Task: estimate the r²SCAN result for the 14 O atoms (those within 4 Å of the defect) at an O vacancy holding two H (charge 0; as two H on metals; the missing O was bonded to 3 In and 1 Zn; nearest metals Zn at 1.9 Å, In at 2.2 Å, In at 2.2 Å, In at 2.3 Å and Zn at 3.0 Å) in InGaZnO₄ (amorphous) (remark: not checked against measurements; a learned potential made the glass).
Answer: mean initial-state O 1s binding-energy shift (relative to the same atoms without the defect) 0.07 eV

Task: estimate the r²SCAN result for the 90 O atoms in a-InGaZnO (In:Ga:Zn = 1:1:2) (defect-free, quenched sample 2) (remark: not checked against measurements; a learned potential made the glass).
Answer: mean initial-state O 1s binding-energy shift (of the 3 bonded to 4 Zn, relative to the mean of all) 0.14 eV

Q: What does r²SCAN give for the 11 non-hydroxyl O atoms (those within 4 Å of the defect) at interstitial H (charge +1; as a hydroxyl; nearest metals Ga at 2.3 Å, Zn at 2.6 Å, Ga at 2.7 Å, Zn at 2.9 Å and Zn at 3.1 Å) in amorphous Ga-Zn-O with Ga:Zn = 1:5 (remark: not checked against measurements; a learned potential made the glass; without the cell's charged background, about 0.2 eV higher per unit of positive charge)?
A: The mean initial-state O 1s binding-energy shift (relative to the same atoms without the defect) is 0.17 eV.

Task: estimate the r²SCAN result for the 12 O atoms (those within 4 Å of the defect) at an O vacancy holding one H (charge -1; as H on metal; the missing O was bonded to 2 In and 1 Ga; nearest metals In at 2.0 Å, In at 2.3 Å, Ga at 2.4 Å, Ga at 3.0 Å and Zn at 3.5 Å) in a-InGaZnO (In:Ga:Zn = 3:1:2) (remark: not checked against measurements; a learned potential made the glass; metals trap two of the electrons, and in HSE06 such forms are almost never as stable as charge +1; without the cell's charged background, about 0.2 eV higher per unit of positive charge).
Answer: mean initial-state O 1s binding-energy shift (relative to the same atoms without the defect) -0.06 eV